Simulation summary

Crystal  Space group  Theory  Remark  Result
BaPmAgTe<sub>3</sub>  Cmcm, no. 63  HSE  4f levels left out  calculated lowest direct bandgap 1.60 eV; calculated band-gap energy (incl. SOC) 1.07 eV; calculated smallest direct gap including spin–orbit coupling (SOC) 1.42 eV
CsNiUTe<sub>3</sub>  Cmcm, no. 63  HSE  -  calculated lowest direct bandgap 1.23 eV
C40H24N2Ni2O10  P-1  HSE  -  calculated lowest direct bandgap 3.63 eV
C<sub>8</sub>H<sub>9</sub>F<sub>8</sub>N<sub>4</sub>NiSb  P4/nmm, no. 129  HSE  -  calculated lowest direct bandgap 3.66 eV; calculated band-gap energy (incl. SOC) 3.66 eV
Zn(OH)2  P212121  r²SCAN  -  calculated lowest direct bandgap 3.51 eV
Bi<sub>2</sub>ZnF<sub>8</sub>  C2/m, no. 12  HSE  -  calculated lowest direct bandgap 6.24 eV; calculated band-gap energy (incl. SOC) 5.30 eV; calculated smallest direct gap including spin–orbit coupling (SOC) 5.43 eV
C17H17N3OS  P-1  HSE  -  calculated lowest direct bandgap 3.00 eV; calculated band-gap energy (incl. SOC) 2.97 eV
C<sub>10</sub>H<sub>6</sub>Cl<sub>4</sub>CuF<sub>2</sub>N<sub>2</sub>  P-1, no. 2  HSE  -  calculated lowest direct bandgap 3.41 eV
KMgAlCl<sub>6</sub>  P-31c, no. 163  HSE  -  calculated lowest direct bandgap 6.73 eV; calculated band-gap energy (incl. SOC) 6.64 eV
C<sub>14</sub>H<sub>19</sub>NO  P2<sub>1</sub>, no. 4  HSE  -  calculated lowest direct bandgap 4.98 eV; calculated band-gap energy (incl. SOC) 4.92 eV
Na3PrPm2S6  C2/m  HSE  4f levels left out  calculated lowest direct bandgap 3.37 eV
Cs3La2TbTe6  C2/m  HSE  4f levels left out  calculated lowest direct bandgap 2.53 eV; calculated band-gap energy (incl. SOC) 1.83 eV; calculated smallest direct gap including spin–orbit coupling (SOC) 2.41 eV